Calculated properties

Compound; Symmetry; Method; Remark; Density of states within about 0.4 eV of the Fermi level [states/eV per atom]
Mg4GaSn3; P4/mmm; HSE03; doubtful; 0.403